First-principles data

compound, symmetry, system, method, remark, result
substitutional Al on Mo sites at the (112)[1-10] symmetric tilt grain boundary of C11b-MoSi2, -, "Mo-site substitution at the loosest site, GB area per solute 0.82 nm²", DFT (r2SCAN), not checked against measurements, segregation energy from a substitutional site in bulk MoSi2 (negative if bound) -1.16 eV
the gas-phase silylation MoI4 + Si2H6 → Mo(SiH3)I3 + SiH3I, -, -, r²SCAN-D4//ωB97X-D3(BJ), not checked against measurements, reaction enthalpy at 298 K 35.3 kJ/mol
H3O⁺-assisted Si–O bond scission by HF in the gallium silicate cluster SiF3-OGa(OH)2(H2O) in water, -, "associative mechanism, 3 additional explicit waters, preformed etchant complex at 1 mol/L", ωB97M-V/SMD//B3LYP-D4, "this method missed its lab check; the metal has fewer neighbors than in many solids, so may react far more easily than its film; the metal may hold too few waters; forms with a further bridge, which can be much lower, were left out", gas-phase electronic part of the Gibbs energy barrier at 25 °C -6.7 kJ/mol; continuum solvation part of the Gibbs energy barrier at 25 °C 45.7 kJ/mol; zero-point part of the Gibbs energy barrier at 25 °C 1.3 kJ/mol; thermal enthalpy part of the Gibbs energy barrier at 25 °C 0.4 kJ/mol; entropic (-TΔS) part of the Gibbs energy barrier at 25 °C -1.2 kJ/mol
TS2 of HO2⁻-mediated oxidation of the Si-Si bond in the SiF3-SiH3 cluster (silicon model) in aqueous solution, -, "3 further explicit waters, etchant at 1 mol/L, multistep oxidation; at this point: Si-O forms and 3 H transfers", B3LYP-D4/C-PCM, -, Si-Si distance (bond to the leaving group) 2.402 Å; magnitude of the imaginary frequency 630 cm-1; Si-O distance (forming bond) 1.884 Å; angle between the forming bond and the bond to the leaving group 86 degrees
reaction Mo((CH3)3CN)2(N(CH3)2)* → Mo((CH3)3CN)2* + N(CH3)2* on Si-terminated Mo5Si3(110), -, -, harmonic transition-state theory on RPBE//rev-vdW-DF2, -, "log10 of the forward rate constant in s⁻¹ (200 °C) 13.0; log10 of the forward rate constant in s⁻¹ (300 °C) 13.1; log10 of the forward rate constant in s⁻¹ (400 °C) 13.1; log10 of the backward rate constant in s⁻¹ (300 °C, per site at unit coverages) 3.6"
H/Si(100)-(2×1) at 1 ML coverage (one H on each dimerized Si), -, "band of the bend of CH bonded to two C and Ru (mixed with the C-C stretch of CH bonded to two C and Ru; the highest in wavenumber of 6 such; 2 modes per cell) at the reacting site after the step Si-H* + RuCp2 → Si-Ru(C5H5)* + CpH, computational cell 1.2 nm² in area", DFT-PBEsol, not checked against measurements; the product may have lower forms, "infrared intensity (per cell, field normal to the surface) 0.2 km/mol"
alpha-cristobalite SiO2 (101) surface carrying 4.9 × 10¹⁴ single silanols/cm², -, "band of the bend of CH bonded to two O (the lower in wavenumber of 2 such; one mode per cell) at the reacting site after the step O-Ru(C5H5)* + HCOOH → O-Ru(O2CH)* + CpH (earlier: RuCp2 binds at O-H and loses Cp as CpH), computational cell 1.6 nm² in area", rev-vdW-DF2, such values missed their lab check in r2SCAN+rVV10; the product may have lower forms, harmonic wavenumber 933 cm-1
"trisilylamine adsorbed on hydroxylated wurtzite ZnO(0001), with 5.6 bridging OH per nm²", -, "coverage 0.92 per nm², reacted: split into Si3NH8 (on O and Zn) and H (on Zn), 2 Si-H bonds opened and 1 Si-H bond formed", ωB97M-V//r²SCAN+rVV10, not checked against measurements; the slab has an unscreened polarization field; other products may be lower, reactive adsorption energy from the gas (negative if exothermic) -2.32 eV
the reactant complex of the gas-phase abstraction Ru(Me-amd)2(CO)2 + CH3 → Ru(CH3NC(CH2)NCH3)(Me-amd)(CO)2 + CH4, -, "doublet; Me-amd: N,N'-dimethylacetamidinate", ωB97M-V//ωB97X-D3(BJ), not checked against measurements, enthalpy at 298 K relative to the separated reactants -5.3 kJ/mol
the aqueous cleavage of the W-O bond of WO2(OH)-OWO2OH (a cluster model of WO3) by HF2⁻, -, "4 further explicit waters, etchant at 1 mol/L, a path on which the metal first binds the new group", ωB97M-V/SMD//B3LYP-D4, "this method missed its lab check; includes the metal's uptake of water; the metal may hold too few waters; forms with a further bridge, which can be much lower, were left out", "Gibbs energy of the third intermediate relative to the separated reactants (with the bond whole and a new group other than water on the metal, 25 °C) -91.4 kJ/mol; Gibbs energy of the fourth transition state relative to the separated reactants (W-O breaks, 25 °C) -63.4 kJ/mol; Gibbs energy of the product complex relative to the separated reactants (25 °C) -80.1 kJ/mol"
diamond (Fd-3m) with Bi on 1.56% of the C sites (2.8×10²¹ cm⁻³), -, "periodic array of neutral dopants, at the undoped r2SCAN lattice", DFT (r2SCAN), -, mean linear lattice strain if the cell were freed 1.949 %; linear lattice strain per dopant density 7.03 Å³
acetylacetone (enol) adsorbed on bare amorphous HfO2, -, molecularly adsorbed at 0.84 per nm², rev-vdW-DF2//r²SCAN+rVV10, "not checked against measurements; one small patch, and a learned potential made the glass; at best metastable, as a reacted form is lower in r2SCAN+rVV10", adsorption energy (negative if bound) -1.97 eV
the reaction BH3* → BH2* + H* on Ir(211) precovered with 3.7 B per nm², -, 1.09 nm² cell, harmonic transition-state theory on r²SCAN+rVV10//rev-vdW-DF2, the same calculation in rev-vdW-DF2 missed its lab check on clean surfaces' barriers; no saddle was found on the path, log10 of the reaction probability per collision from the gas (300 °C) 0.0
clean (111)-oriented Cu2O surface, -, "surface Cu atom (bonded to H and O, and to Si of the adsorbate; 0.6 Å below the adsorbate-free surface's top heavy atom) beside reacted SiH4 (split into SiH3 (on Cu and O) and H (on Cu)), adsorbate coverage of 0.81 per nm²", r²SCAN on r²SCAN+rVV10 geometries, "another termination may be more stable; the surface is metastable, as it has a lower form; includes a rearrangement of the slab; other products may be lower", "Bader charge of Cu (ground state) 0.40 e; Bader charge of Cu (with the core hole, counting its charge) 0.93 e"
beta-Ga2O3, -, "P at the O position, at the 4i position with 3 Ga nearest neighbours at 1.87 Å on average", DFT (r2SCAN), -, Bader charge of the P atom (defect charge +7) 3.91 e; Bader charge of the P atom (defect charge +5) 3.90 e
"a-Si:H (10% H, H12Si108 cell)", -, "reaction Si-H + HCl → Si-Cl + H2 of one molecule with one Si-H bond, at one 1.49 Å bond picked as typical, with the attacked Si bonded to 2 H and 2 Si, and the leaving H to 1 Si, in the product", r²SCAN+rVV10, a learned potential made the glass, Bader charge of the attacked Si 0.99 e; Bader charge of the molecule's Cl -0.78 e
iPr-dad adsorbed on Al-terminated NiAl(100), -, "iPr-dad: 1,4-diisopropyl-1,4-diazabutadiene", detailed balance with unit sticking on r²SCAN+rVV10//rev-vdW-DF2, the same calculation in rev-vdW-DF2 missed its lab check on binding energies, log10 of the desorption rate constant in s⁻¹ (200 °C) -27.5; log10 of the desorption rate constant in s⁻¹ (300 °C) -19.2; log10 of the desorption rate constant in s⁻¹ (400 °C) -13.4
bare W(110) surface, -, "reaction WF4* → WF3* + F* (further dissociation; following WF6 → WF5* + F* and then WF5* → WF4* + F*; the grafted W is bonded to four W of the surface), slab model with a 1.13 nm² lateral cell", transition-state theory on rev-vdW-DF2//r²SCAN+rVV10, not checked against measurements, log10 of the rate constant of crossing the barrier in s⁻¹ (100 °C) 3.9; log10 of the rate constant of crossing the barrier in s⁻¹ (200 °C) 5.8; log10 of the rate constant of crossing the barrier in s⁻¹ (300 °C) 7.1; log10 of the rate constant of crossing the barrier in s⁻¹ (400 °C) 7.9
Ag segregated to the coincidence interface between Mo(110) and TiN(001), -, "most stable site, solute coverage 1 atom per 0.84 nm², 12:10 coincidence cell, 26.2° rotation, TiN strained -1.9% and -4.1%", DFT (r2SCAN), "an idealized interface, with no sites tried inside the TiN", shortest Ag-N distance from the solute 2.27 Å; shortest Ag-Mo distance from the solute 2.68 Å; shortest Ag-Ti distance from the solute 2.83 Å; Bader charge of the Ag solute -0.49 e; Voronoi volume of the Ag solute 18.0 Å³
rock salt Al0.75Sc0.25N with As on 2.08% of the anion sites, -, "stress-free, Al36Sc12N47As SQS supercell, one configuration", r²SCAN+rVV10, -, volume per cation site 18.55 Å³
"Ge(100)-(2×1), with one OH and one H on each dimer, and every OH on the same side of the row", -, "reaction O-H* + InMe3 → O-InMe2* + CH4 (first ligand exchange), 1.28 nm² cell", r²SCAN+rVV10, -, length of the new In-O bond in the product 2.09 Å
a-InGaZnO (In:Ga:Zn = 2:3:1), -, "O atom (neighbours Ga at 1.81 Å (which has 4 O), Ga at 1.85 Å (3 O), In at 2.24 Å (6 O); 3.26 Å from the defect) at an O vacancy (charge 0; the missing O was bonded to 1 In and 2 Ga; nearest metals Ga at 1.7 Å, Ga at 1.8 Å, In at 2.6 Å, In at 3.2 Å and Zn at 3.5 Å)", LAK on r²SCAN geometries, such values missed their lab check; a learned potential made the glass, quadrupole coupling C_Q of ¹⁷O 5.31 MHz; field-gradient asymmetry η 0.45
ZrN, Fm-3m, Rh at the N position, DFT (r2SCAN), -, Bader charge of Rh -1.81 e; magnetic moment of Rh 0 μB; relaxation volume 14.8 Å³; shortest Rh-Zr distance 2.47 Å
monoclinic ZrO2, P2_1/c, "Sr–F defect pair (Sr_Zr–F_O), charge 0, spin 1/2, on the O site with 3 Zr at a mean 2.09 Å, about C1 symmetry, nucleus: O with 1 O at 2.09 Å and 4 Zr at 2.21 to 2.44 Å, 2.09 Å from the atom with the most spin", r²SCAN on HSE06 geometries, this charge is never the stable one; in a test radical the isotropic part was over 25% off the all-electron value, isotropic ¹⁷O hyperfine coupling a -96.1 MHz; axial ¹⁷O hyperfine coupling b (A∥ = a + 2b) -66.1 MHz
gaseous Mo(CO)5(SMe2)⁺, -, "doublet, cation of: pentacarbonyl(dimethyl sulfide)molybdenum", ωB97X-D3(BJ), -, shortest Mo-C distance (center to ligand) 2.082 Å; longest Mo-C distance (center to ligand) 2.120 Å; Mo-S distance 2.467 Å; smallest C-Mo-C angle 86 degrees; largest C-Mo-C angle 179 degrees; smallest C-Mo-S angle 89 degrees
centrosymmetric orthorhombic (Pbcn) Hf0.75Zr0.25O2 with Mg dopants on 3.12% of the metal sites and dopant-compensating vacancies on 1.56% of the O sites, -, "stress-free, Hf23Zr8MgO63 SQS supercell, one configuration", DFT-PBEsol, not checked against measurements, computed band gap (counting any defect levels) 4.0 eV
F-43m AlSb host with silicon incorporated at 3.12% of the antimony lattice positions (5.4×10²⁰ cm⁻³), -, "periodic dopant array, charge state q = 0, cell fixed to the undoped r2SCAN+rVV10 lattice, no SOC", LAK on r²SCAN geometries, the same calculation in HSE06 missed its lab check, computed change in the band gap (undoped host with as many holes in jellium) 0.014 eV; optical effective mass (undoped host with as many holes in jellium) 0.422 m_e; unscreened plasma energy (undoped host with as many holes in jellium) 1.32 eV
near-interface arsenic vacancy in the Al2O3/Ga-terminated GaAs(001) stack, -, "site 4.7 Å inside GaAs from interface 1, where the upper (001) face of GaAs, terminated by cations, meets Al2O3, with 4 Ga nearest neighbours", DFT (r2SCAN), one site in one model; a metastable level in HSE06; the defect moves or rebonds away from this site; the same calculation in HSE06 missed its lab check, transition level above valence band of GaAs (-1/-2) 0.74 eV; transition level above valence band of GaAs (-2/-3) 0.60 eV
"β-Si3N4(0001) (NH2: 6.0 nm⁻², NH: 6.0 nm⁻²)", -, "band of the Si-N stretch of NH2 bonded to Si (mixed with the motion of the slab's own bonds; 5 modes per cell) at the reacting site before the step Mo(CO)6 → Mo(CO)5* + CO, computational cell 1.5 nm² in area", r²SCAN+rVV10, such values missed their lab check in r2SCAN+rVV10, harmonic wavenumber (intensity-weighted mean) 835 cm-1; harmonic wavenumber with D in place of H 793 cm-1
2H-AlN, -, "Tc at the Al position, charge +1, spin 1/2, about Cs symmetry, nucleus: Al with 4 N at 1.89 to 1.91 Å, 3.22 Å from the atom with the most spin", hybrid DFT (HSE06), -, quadrupole coupling eQVzz/h of ²⁷Al -1.59 MHz; field-gradient asymmetry η 0.83; net spin on the atom (in its Voronoi cell) 0.005 electrons; net s spin on the atom (in its PAW sphere) 0.001 electrons; net p spin on the atom (in its PAW sphere) 0.003 electrons; net d spin on the atom (in its PAW sphere) 0.001 electrons
ferroelectric orthorhombic (Pca2_1) Hf0.5Zr0.5O2(001) sandwiched between RuAl(110) electrodes under short-circuit conditions, -, "8 cation planes thick, ordered alloy, CsCl-type RuAl strained to fit the film, abrupt single-domain model, polarization counted from cubic fluorite, with 1/2 N added for each outermost cation at its top interface, polarized toward the top interface, planes counted from the interface that the polarization points away from", r²SCAN+rVV10, not checked against measurements, mean cation Bader charge in cation plane 1 2.49 e; mean cation Bader charge in cation plane 2 2.67 e; mean cation Bader charge in cation plane 3 2.67 e; mean cation Bader charge in cation plane 4 2.67 e; mean cation Bader charge in cation plane 5 2.67 e; mean cation Bader charge in cation plane 6 2.67 e
hydrolytic cleavage of the silicon–nitrogen bond of the SiCN model compound Si(CH3)2(NH2)-NHSiH3 by H2O in an aqueous medium, -, "associative pathway in pure water, 3 extra explicit H2O", ωB97M-V/C-PCM//B3LYP-D4, "this method missed its lab check; the change with temperature is unreliable; rough, as its top isn't a saddle; ωB97M-V's Si-N barriers are far below those from measured etch rates", "log10 of the Eyring rate per bond in s⁻¹ (80 °C, in pure water) -1.8; log10 of the Eyring rate per bond in s⁻¹ (160 °C, in pure water) -0.8"